We ran harmonic transition-state theory on optB88-vdW//rev-vdW-DF2 on the loss of one B atom from adsorbed BBB to the Ir(211) surface, leaving B2* and B* (remark: the same calculation in rev-vdW-DF2 missed its lab check on barriers; the saddle has no imaginary mode on a rigid slab; the surface itself rearranges; the barrier may be too low, as DFT didn't follow the whole path) and found that its log10 of the forward rate constant in s⁻¹ at 200 °C is 11.8, its log10 of the forward rate constant in s⁻¹ at 300 °C is 11.9, its log10 of the forward rate constant in s⁻¹ at 400 °C is 12.0 and its common logarithm of the rate constant of the back reaction in s⁻¹ per site, at 300 °C and unit coverages is 4.3. When the reaction Mo((CH3)3CN)2(CH3NCH2)(N(CH3)2)* → Mo((CH3)3CN)2(N(CH3)2)* + CH3NCH2* on Mo(111) is calculated with harmonic transition-state theory on RPBE//rev-vdW-DF2 (remark: the barrier may be too low, as DFT didn't follow the whole path), the log10 of the forward rate constant in s⁻¹ at 200 °C is 11.9, the log10 of the forward rate constant in s⁻¹ at 300 °C is 12.0, the log10 of the forward rate constant in s⁻¹ at 400 °C is 12.1 and the common logarithm of the rate constant of the back reaction in s⁻¹ per site, at 300 °C and unit coverages is -7.5. When the loss of one H atom from adsorbed (CH3)3CNH to the W(110) surface, leaving (CH3)3CN* and H* is calculated with harmonic transition-state theory on RPBE//rev-vdW-DF2, the log10 of the forward rate constant in s⁻¹ at 200 °C is 11.3, the log10 of the forward rate constant in s⁻¹ at 300 °C is 11.7, the log10 of the forward rate constant in s⁻¹ at 400 °C is 11.9 and the common logarithm of the rate constant of the back reaction in s⁻¹ per site, at 300 °C and unit coverages is 0.4. When SiHCl3(ads) → SiCl3(ads) + H(ads) on Ni-terminated δ-Ni2Si(100) (axes b < a < c) is calculated with harmonic transition-state theory on optB88-vdW//rev-vdW-DF2 (remark: the same calculation in rev-vdW-DF2 missed its lab check on barriers; it probably has a faster way to split), the log10 of the forward rate constant in s⁻¹ at 200 °C is 13.0, the log10 of the forward rate constant in s⁻¹ at 300 °C is 13.0, the log10 of the forward rate constant in s⁻¹ at 400 °C is 13.0, the common logarithm of the rate constant of the back reaction in s⁻¹ per site, at 300 °C and unit coverages is 10.6 and the common logarithm of the reaction probability per molecule striking the surface from the gas at 300 °C is 0.0. We ran harmonic transition-state theory on rev-vdW-DF2 on the reaction TiF* → Ti* + F* on N/Ti-terminated TiN(100) (remark: this method missed its lab check on barriers) and found that its log10 of the forward rate constant in s⁻¹ at 200 °C is -1.7, its log10 of the forward rate constant in s⁻¹ at 300 °C is 0.7, its log10 of the forward rate constant in s⁻¹ at 400 °C is 2.4 and its common logarithm of the rate constant of the back reaction in s⁻¹ per site, at 300 °C and unit coverages is 10.6. When the reaction ZrI2* → ZrI* + I* on Si-terminated ZrSi2(021) (axes c < a < b) is calculated with harmonic transition-state theory on rev-vdW-DF2 (remark: this method missed its lab check on barriers), the log10 of the forward rate constant in s⁻¹ at 200 °C is 6.0, the log10 of the forward rate constant in s⁻¹ at 300 °C is 7.1, the log10 of the forward rate constant in s⁻¹ at 400 °C is 7.9 and the common logarithm of the rate constant of the back reaction in s⁻¹ per site, at 300 °C and unit coverages is 7.9. We ran harmonic transition-state theory on r2SCAN+rVV10//rev-vdW-DF2 on the decomposition step of surface-bound cyclic C(CHCH2)CHCHCHCHCH to cyclic C(CHCH)CHCHCHCHCH plus adsorbed H on Ru(10-11) (remark: the same calculation in rev-vdW-DF2 missed its lab check on barriers) and found that its log10 of the forward rate constant in s⁻¹ at 200 °C is 9.7, its log10 of the forward rate constant in s⁻¹ at 300 °C is 10.3, its log10 of the forward rate constant in s⁻¹ at 400 °C is 10.7, its common logarithm of the rate constant of the back reaction in s⁻¹ per site, at 300 °C and unit coverages is 6.9 and its common logarithm of the reaction probability per molecule striking the surface from the gas at 300 °C is 0.0. We ran harmonic transition-state theory on r2SCAN+rVV10//rev-vdW-DF2 on the reaction Rh(cod)* + O* → Rh(cyclo[CH2CH2CHCHCH2CHCHCH])* + OH* on Rh(111) (cod: 1,5-cyclooctadiene) (remark: the same calculation in rev-vdW-DF2 missed its lab check on barriers; the slab's lower magnetic state isn't used) and found that its log10(k_f/s⁻¹) at 200 °C, per site at unit coverages is -0.3, its log10(k_f/s⁻¹) at 300 °C, per site at unit coverages is 2.0, its log10(k_f/s⁻¹) at 400 °C, per site at unit coverages is 3.7 and its common logarithm of the rate constant of the back reaction in s⁻¹ per site, at 300 °C and unit coverages is 4.8. We ran harmonic transition-state theory on RPBE//rev-vdW-DF2 on the elementary step CH2C(C)CH2(ad) → CH2CC(ad) + CH2(ad) on ε-TaN(10-11) terminated by N atoms and found that its log10 of the forward rate constant in s⁻¹ at 200 °C is -1.0, its log10 of the forward rate constant in s⁻¹ at 300 °C is 1.5, its log10 of the forward rate constant in s⁻¹ at 400 °C is 3.4 and its common logarithm of the rate constant of the back reaction in s⁻¹ per site, at 300 °C and unit coverages is -6.5. We ran harmonic transition-state theory on r2SCAN+rVV10//rev-vdW-DF2 on the reaction Al(CH3CH(CH2)CH3)3* → Al(CH3CH(CH2)CH3)2* + CH3CH(CH2)CH3* on Al-terminated θ-CuAl2(001) precovered with 2.7 CH3CH(CH2)CH3 per nm² (periodic surface cell of 1.83 square nanometres) (remark: the same calculation in rev-vdW-DF2 missed its lab check on clean surfaces' barriers; the layer rearranges into a higher form than its reference, and a lower one may exist; it may split as it lands; the search may have missed a lower arrangement of the layer; no saddle, as the path falls straight to the products; may be too fast, as any rise to the separated fragments isn't counted) and found that its log10 of the forward rate constant in s⁻¹ at 200 °C is 8.7, its log10 of the forward rate constant in s⁻¹ at 300 °C is 9.5 and its log10 of the forward rate constant in s⁻¹ at 400 °C is 10.0. When the conversion of Al(CH3CH(CH2)CH3)(acac)* to Al(acac)* plus CH3CH(CH2)CH3* on an Al3Sc(111) slab with a mixed Al/Sc top layer (acac: acetylacetonate) is calculated with harmonic transition-state theory on rev-vdW-DF2 (remark: this method missed its lab check on barriers), the log10 of the forward rate constant in s⁻¹ at 200 °C is 1.6, the log10 of the forward rate constant in s⁻¹ at 300 °C is 3.7, the log10 of the forward rate constant in s⁻¹ at 400 °C is 5.2 and the common logarithm of the rate constant of the back reaction in s⁻¹ per site, at 300 °C and unit coverages is 7.1. When the reaction MoCp2* → Mo(cyclo[CCHCHCHCH])(Cp)* + H* on Mo/N-terminated β-Mo2N(001) is calculated with harmonic transition-state theory on r2SCAN+rVV10//rev-vdW-DF2 (remark: the same calculation in rev-vdW-DF2 missed its lab check on barriers), the log10 of the forward rate constant in s⁻¹ at 200 °C is 12.2, the log10 of the forward rate constant in s⁻¹ at 300 °C is 12.3, the log10 of the forward rate constant in s⁻¹ at 400 °C is 12.3 and the common logarithm of the rate constant of the back reaction in s⁻¹ per site, at 300 °C and unit coverages is 6.0. When NH3(ads) → NH2(ads) + H(ads) on HfSi(210) (Si termination, b < c < a setting) is calculated with harmonic transition-state theory on RPBE//rev-vdW-DF2, the log10 of the forward rate constant in s⁻¹ at 200 °C is 0.7, the log10 of the forward rate constant in s⁻¹ at 300 °C is 2.7, the log10 of the forward rate constant in s⁻¹ at 400 °C is 4.1, the common logarithm of the rate constant of the back reaction in s⁻¹ per site, at 300 °C and unit coverages is 7.2 and the common logarithm of the reaction probability per molecule striking the surface from the gas at 300 °C is -5.4. When the reaction cyclo[CH(SiCl)CHCHCHCH]* → (Cp)* + SiCl* on Si-terminated hexagonal MoSi2(10-11) is calculated with harmonic transition-state theory on r2SCAN+rVV10//rev-vdW-DF2 (remark: the same calculation in rev-vdW-DF2 missed its lab check on barriers), the log10 of the forward rate constant in s⁻¹ at 200 °C is 3.3, the log10 of the forward rate constant in s⁻¹ at 300 °C is 5.1, the log10 of the forward rate constant in s⁻¹ at 400 °C is 6.4 and the common logarithm of the rate constant of the back reaction in s⁻¹ per site, at 300 °C and unit coverages is 6.8. When the reaction SiH2OCH(CH2N(CH3)2)(CH3)* → dmap* + SiH2* on Ni/Si-terminated NiSi(010) (axes b < a < c) (dmap: 1-dimethylamino-2-propoxide) is calculated with harmonic transition-state theory on optB88-vdW//rev-vdW-DF2 (remark: the same calculation in rev-vdW-DF2 missed its lab check on barriers), the log10 of the forward rate constant in s⁻¹ at 200 °C is 12.4, the log10 of the forward rate constant in s⁻¹ at 300 °C is 12.5, the log10 of the forward rate constant in s⁻¹ at 400 °C is 12.6 and the common logarithm of the rate constant of the back reaction in s⁻¹ per site, at 300 °C and unit coverages is 5.6. We ran harmonic transition-state theory on rev-vdW-DF2 on the formation of B* and Me-amd* from BN(C(CH3)(NCH3))(CH3)* on the (111) facet of Ni (Me-amd: N,N'-dimethylacetamidinate) (remark: this method missed its lab check on barriers) and found that its log10 of the forward rate constant in s⁻¹ at 200 °C is -5.4, its log10 of the forward rate constant in s⁻¹ at 300 °C is -2.2, its log10 of the forward rate constant in s⁻¹ at 400 °C is 0.0 and its common logarithm of the rate constant of the back reaction in s⁻¹ per site, at 300 °C and unit coverages is 9.0. When the C–H activation step 1,3-CHD(ad) → c-CCHCH2CH2CHCH(ad) + H(ad) on cobalt (0001) (chd: 1,3-cyclohexadiene) is calculated with harmonic transition-state theory on optB88-vdW//rev-vdW-DF2 (remark: the same calculation in rev-vdW-DF2 missed its lab check on barriers), the log10 of the forward rate constant in s⁻¹ at 200 °C is 7.2, the log10 of the forward rate constant in s⁻¹ at 300 °C is 8.3, the log10 of the forward rate constant in s⁻¹ at 400 °C is 9.1, the common logarithm of the rate constant of the back reaction in s⁻¹ per site, at 300 °C and unit coverages is 9.3 and the common logarithm of the reaction probability per molecule striking the surface from the gas at 300 °C is 0.0. We ran harmonic transition-state theory on RPBE//rev-vdW-DF2 on SiBrCH3(ads) → SiCH3(ads) + Br(ads) on Si-terminated TaSi2(10-12) and found that its log10 of the forward rate constant in s⁻¹ at 200 °C is 9.2, its log10 of the forward rate constant in s⁻¹ at 300 °C is 9.8, its log10 of the forward rate constant in s⁻¹ at 400 °C is 10.2 and its common logarithm of the rate constant of the back reaction in s⁻¹ per site, at 300 °C and unit coverages is 4.4. We ran harmonic transition-state theory on RPBE//rev-vdW-DF2 on the reaction SiH3SiHSiH3* → SiH3SiH* + SiH3* on Si-terminated NbSi2(10-12) and found that its log10 of the forward rate constant in s⁻¹ at 200 °C is 10.1, its log10 of the forward rate constant in s⁻¹ at 300 °C is 10.6, its log10 of the forward rate constant in s⁻¹ at 400 °C is 11.0 and its common logarithm of the rate constant of the back reaction in s⁻¹ per site, at 300 °C and unit coverages is 8.7. When the reaction cyclo[CCHCHCHCHCH]* → CHCHCHCHCHC* on Al-terminated γ-TiAl(110) is calculated with harmonic transition-state theory on optB88-vdW//rev-vdW-DF2 (remark: the same calculation in rev-vdW-DF2 missed its lab check on barriers), the log10 of the forward rate constant in s⁻¹ at 200 °C is 5.4, the log10 of the forward rate constant in s⁻¹ at 300 °C is 6.5, the log10 of the forward rate constant in s⁻¹ at 400 °C is 7.2 and the 300 °C reverse rate constant, log10(k/s⁻¹) is 3.5. When the surface reaction Ir(cyclo[CH2CH2CHCHCH2CHCHCH])(ads) → Ir(ads) + cyclo[CH2CH2CHCHCH2CHCHCH](ads) on IrAl(110) (Al/Ir termination) is calculated with harmonic transition-state theory on r2SCAN+rVV10//rev-vdW-DF2 (remark: the same calculation in rev-vdW-DF2 missed its lab check on barriers), the log10 of the forward rate constant in s⁻¹ at 200 °C is -13.8, the log10 of the forward rate constant in s⁻¹ at 300 °C is -9.0, the log10 of the forward rate constant in s⁻¹ at 400 °C is -5.6 and the common logarithm of the rate constant of the back reaction in s⁻¹ per site, at 300 °C and unit coverages is 1.4. When the dissociation of adsorbed RuH(PF3)3 into adsorbed Ru(PF3)3 and adsorbed H on the Ru/Si-terminated (110) surface of CsCl-type RuSi is calculated with harmonic transition-state theory on RPBE//rev-vdW-DF2, the log10 of the forward rate constant in s⁻¹ at 200 °C is 4.0, the log10 of the forward rate constant in s⁻¹ at 300 °C is 5.7, the log10 of the forward rate constant in s⁻¹ at 400 °C is 7.0 and the common logarithm of the rate constant of the back reaction in s⁻¹ per site, at 300 °C and unit coverages is 5.8. When the reaction Co(tmeda)Cl2* → Co(CH3N(CH3)CH2CHN(CH3)CH3)Cl2* + H* on Al/Co-terminated CoAl(110) (tmeda: tetramethylethylenediamine) is calculated with harmonic transition-state theory on RPBE//rev-vdW-DF2 (remark: may include the slab's own magnetism), the log10 of the forward rate constant in s⁻¹ at 200 °C is -12.2, the log10 of the forward rate constant in s⁻¹ at 300 °C is -8.0 and the log10 of the forward rate constant in s⁻¹ at 400 °C is -5.1. We ran harmonic transition-state theory on optB88-vdW//rev-vdW-DF2 on SiHBr3(ads) → SiBr3(ads) + H(ads) on Si-terminated C54-phase TiSi2(111) (remark: the same calculation in rev-vdW-DF2 missed its lab check on barriers; no saddle, as the path falls straight to the products) and found that its log10 of the forward rate constant in s⁻¹ at 200 °C is 12.5, its log10 of the forward rate constant in s⁻¹ at 300 °C is 12.5, its log10 of the forward rate constant in s⁻¹ at 400 °C is 12.5, its common logarithm of the rate constant of the back reaction in s⁻¹ per site, at 300 °C and unit coverages is 5.6 and its common logarithm of the reaction probability per molecule striking the surface from the gas at 300 °C is -0.2. When H transfer from adsorbed cyclo[CH2CH2CH2CH2CH2CH2CH2CH2] to the Si-terminated PtSi(011) surface (indexed with b < a < c) to form adsorbed cyclo[CH2CH2CH2CH2CH2CH2CH2CH] is calculated with harmonic transition-state theory on optB88-vdW//rev-vdW-DF2 (remark: the same calculation in rev-vdW-DF2 missed its lab check on barriers), the log10 of the forward rate constant in s⁻¹ at 200 °C is -0.6, the log10 of the forward rate constant in s⁻¹ at 300 °C is 1.6, the log10 of the forward rate constant in s⁻¹ at 400 °C is 3.2, the common logarithm of the rate constant of the back reaction in s⁻¹ per site, at 300 °C and unit coverages is -6.0 and the common logarithm of the reaction probability per molecule striking the surface from the gas at 300 °C is -8.6. When the reaction WO2Cl2* + H* → WO2Cl* + HCl* on Si-terminated tetragonal WSi2(112) is calculated with harmonic transition-state theory on rev-vdW-DF2 (remark: this method missed its lab check on barriers), the log10(k_f/s⁻¹) at 200 °C, per site at unit coverages is -5.7, the log10(k_f/s⁻¹) at 300 °C, per site at unit coverages is -2.4, the log10(k_f/s⁻¹) at 400 °C, per site at unit coverages is -0.1 and the common logarithm of the rate constant of the back reaction in s⁻¹ per site, at 300 °C and unit coverages is 4.5. When the Ti(CH3NCH2)* ⟶ Ti* + CH3NCH2* dissociation on the Al-terminated (110) facet of Al3Ti is calculated with harmonic transition-state theory on r2SCAN+rVV10//rev-vdW-DF2 (remark: the same calculation in rev-vdW-DF2 missed its lab check on barriers), the log10 of the forward rate constant in s⁻¹ at 200 °C is -3.1, the log10 of the forward rate constant in s⁻¹ at 300 °C is -0.3, the log10 of the forward rate constant in s⁻¹ at 400 °C is 1.6 and the common logarithm of the rate constant of the back reaction in s⁻¹ per site, at 300 °C and unit coverages is 11.1. When SiN* → N* + Si* on Al/Rh-terminated RhAl(110) is calculated with harmonic transition-state theory on r2SCAN+rVV10//rev-vdW-DF2 (remark: the same calculation in rev-vdW-DF2 missed its lab check on barriers; only an estimate, as no saddle converged), the log10 of the forward rate constant in s⁻¹ at 200 °C is 0.6, the log10 of the forward rate constant in s⁻¹ at 300 °C is 2.8, the log10 of the forward rate constant in s⁻¹ at 400 °C is 4.3 and the common logarithm of the rate constant of the back reaction in s⁻¹ per site, at 300 °C and unit coverages is 6.5.